Computed values

Q: What does PBEsol ΔSCF on r²SCAN+rVV10 geometries give for a Si atom (in C4H12NSi; bonded to N and 2 C, and to O of the surface) of reacted SiMe2(NMe2)2 (split into C4H12NSi (on Hf and O) and C2H6N (on Hf)) on bare monoclinic HfO2(-111) (coverage 0.76 per nm²) (remark: its lab check passed, but had no case like this; other products may be lower)?
A: The core-level Si 2p3/2 binding energy (from the vacuum level of the adsorbate-free surface, calibrated to one measured line) is 106.70 eV.

Q: What does harmonic transition-state theory on r²SCAN+rVV10//rev-vdW-DF2 give for the surface reaction SiH₂_ads → SiH_ads + H_ads on single-crystal Cu(111) (remark: the same calculation in rev-vdW-DF2 missed its lab check on barriers)?
A: The log10 of the forward rate constant in s⁻¹ (200 °C) is 11.1, the log10 of the forward rate constant in s⁻¹ (300 °C) is 11.5, the log10 of the forward rate constant in s⁻¹ (400 °C) is 11.8 and the log10 of the backward rate constant in s⁻¹ (300 °C, per site at unit coverages) is 10.8.

Q: What does rev-vdW-DF2 give for the reaction Sc(CH3C(O)CHC(CH2)O)(acac)2* → Sc(acac)2* + CH3C(O)CHC(CH2)O* on Al/Sc-terminated Al3Sc(111) (acac: acetylacetonate) (remark: this method missed its lab check)?
A: The activation barrier from the adsorbed reactant is 0.75 eV.

Q: What does B3LYP-D4/C-PCM give for Si–N bond cleavage in Si(NH₂)₃-NH₂ (a silicon nitride cluster model) by HF₂⁻ with NH₄⁺ in aqueous solution (associative mechanism, 3 additional explicit waters, preformed etchant complex at 1 mol/L) (remark: this method missed its lab check; ωB97M-V's Si-N barriers are far below those from measured etch rates)?
A: The Gibbs energy rise at 25 °C (between the two points that set ωB97M-V's barrier) is 26.6 kJ/mol.